First-principles data

ordered AlTa0.5Nb0.5O4 [Imm2] by LDA (remark: doubtful: it includes the strain energy of another functional's geometry) -> energy of mixing from AlNbO4 and AlTaO4 in the I41md structure 0.169 meV/atom